DFT results

1. Sc4S [R-3m, no. 166], at 0.5 GPa: GGA-PBEsol lowest optical phonon at the zone centre (negative if imaginary) 81.19 cm⁻¹
2. CaY3 [Pmm2, no. 25]: r²SCAN density of states within about 0.2 eV of the Fermi level 1.970 states/eV per atom, mean Fermi velocity 2.086 10⁵ m/s, Drude plasma energy (mean over directions) 2.950 eV, resistivity times mean free path, ρλ (mean over directions) 13.83 10⁻¹⁶ Ω m², energy relative to the P-6m2 structure 51.05 meV/atom
3. GaAlNP [Pmc21], at 9 GPa: HSEsol calculated band gap 1.1 eV
4. CaF2 [P42/mnm, no. 136]: AM05 (remark: doubtful: it includes the strain energy of another functional's geometry) energy relative to the fluorite structure 44.32 meV/atom
5. Au4AgIn [C2/m, no. 12], -1.6% uniaxial strain along [001]: GGA-PBEsol density of states within about 0.2 eV of the Fermi level 0.303 states/eV per atom, energy relative to the unstrained cell 0.481 meV/atom, uniaxial stress, positive in tension -0.795 GPa
6. KNaMg2As2 [P4mm, no. 99]: PET-OMat-S (machine-learned potential) lowest optical phonon at the zone centre (negative if imaginary) 79.48 cm⁻¹
7. YMnNiGe2 [F222]: PET-OMat-S (machine-learned potential) volume 17 Å³/atom
8. Zn3Ge3P3SbAs2 [Cm, no. 8]: r²SCAN mean distance from As to its 4 nearest neighbours 2.533 Å, mean distance from Sb to its 4 nearest neighbours 2.670 Å
9. TaNb2Mo3 [Cmmm, no. 65]: HSE (remark: without LO-TO splitting) highest zone-center phonon frequency 257 cm-1
10. AgAl2AsSe2 [I-4m2, no. 119]: vdW-DF-C09 formation energy -0.5 eV/atom
11. Ca2Rh3P [R-3m, no. 166]: BLYP density of states within about 0.2 eV of the Fermi level 0.541 states/eV per atom
12. Hf2ZrTi3N6 [C2/m, no. 12], at 3 GPa: PBEsol+DMFT calculated band gap 0.0 eV